Simulation summary

Calculations on Zr3IBr7 (P3m1, trigonal) with r2SCAN+rVV10 yield a main component Vzz of the EFG tensor at Zr of -4.21 ×10²¹ V/m², an asymmetry parameter η of the Zr EFG tensor of 0.02, an abs(CQ) for Zr of 17.9 MHz, a Zr NQR frequency ν_NQR (highest line) of 5.38 MHz, a main component Vzz of the EFG tensor at I of 11.3 ×10²¹ V/m² and an asymmetry parameter η of the I EFG tensor of 0.00.

With r²SCAN, we obtain for Ca2Pt8Si (Amm2, orthorhombic) a calcium 3d density of states at the Fermi energy per eV per calcium atom of 0.095, a platinum 5d density of states at the Fermi energy per eV per platinum atom of 0.43 and a silicon 3p density of states at the Fermi energy per eV per silicon atom of 0.25.

Calculations on TlRe3Se4Cl2 (P-1) with HSE yield a calculated min. direct gap of 2.36 eV, a calculated band-gap energy (incl. SOC) of 2.10 eV and a calculated smallest same-k valence-to-conduction gap with SOC of 2.21 eV.

Calculations on ThIrGa (P-62m, hexagonal) with r²SCAN yield an average Bader charge of Th of 1.72 e, an average Bader charge of Ir of -1.77 e and an average Bader charge of Ga of 0.05 e.

With r²SCAN, we obtain for HfFeGe (I4/mmm, tetragonal) a position of the reflectivity dip of 420 nm and a reflectance R(λ_dip) of 39 %.

Calculations on Y3RuSi3 (C2/m, monoclinic) with r²SCAN yield a main component Vzz of the EFG tensor at Ru of -3.90 ×10²¹ V/m², an asymmetry parameter η of the Ru EFG tensor of 0.90, an abs(CQ) for Ru of 43.3 MHz and a Ru NQR frequency ν_NQR (highest line) of 11.7 MHz.

With r²SCAN, we obtain for 99Ru Mössbauer spectroscopy of Cu3RuO6 (R-3, rhombohedral) an average Mössbauer isomer shift (IS) referenced to ruthenium metal of 0.15 mm/s.

Calculations on Mg4CuIn (C2/c, monoclinic) with r²SCAN yield an unscreened Drude plasma frequency ħω_p of 5.53 eV, a minimum Drude plasma frequency over polarization directions of 5.01 eV, a lowest volume plasmon energy Ep of 11.24 eV, a plasmonic quality factor −ε1/ε2 at 633 nm of 1.2, a solar absorptance of an opaque sample of 19 % and a luminous transmittance T_lum for a 10 nm thin film of 18 %.

Calculations on Sr2CaPd2 (P4/mbm, tetragonal) with r²SCAN yield a cell volume per atom of 28.5 Å3/atom.

Calculations on Gd2Pd2In (P4/mbm) with r²SCAN yield a bulk elastic modulus of 89 GPa.

Calculations on NiRuSn4 (I4/mcm) with r²SCAN yield an average Bader charge of Ni of -0.22 e, an average Bader charge of Ru of -0.79 e and an average Bader charge of Sn of 0.25 e.

With r²SCAN, we obtain for La5Sn2Bi (I4/mcm, tetragonal) a number of electrons in occupied 5p states per Sn atom of 2.8, an occupied Sn 5p band center relative to the Fermi level of -1.71 eV, a number of electrons in occupied 6s states per Bi atom of 1.6, an occupied Bi 6s band center relative to the Fermi level of -10.86 eV, a number of electrons in occupied 6p states per Bi atom of 3.7 and an occupied Bi 6p band center relative to the Fermi level of -2.46 eV.

With r2SCAN+U, we obtain for FePO4 (Pna21, orthorhombic) an average Bader charge of Fe of 1.98 e, an average Bader charge of P of 3.90 e and an average Bader charge of O of -1.47 e.

Calculations on Tutton salt Cs2Mg(SeO4)2·6H2O with r²SCAN yield a band gap pressure coefficient of 84.3 meV/GPa, a calculated band gap volume deformation potential of -2.04 eV, a calculated direct-gap volume deformation potential aV of -2.07 eV and a bulk modulus of 24.2 GPa.

Calculations on Zr3Co2IrGa3 (P-62m) with r²SCAN yield a number of electrons in occupied 4d states per Zr atom of 3.1, an occupied Zr 4d band center relative to the Fermi level of -2.29 eV, a number of electrons in occupied 3d states per Co atom of 7.8, an occupied Co 3d band center relative to the Fermi level of -1.97 eV, a number of electrons in occupied 5d states per Ir atom of 8.0 and an occupied Ir 5d band center relative to the Fermi level of -3.00 eV.

Calculations on α-CoI2 with HSE yield a calculated min. direct gap of 2.71 eV and a calculated band-gap energy (incl. SOC) of 2.37 eV.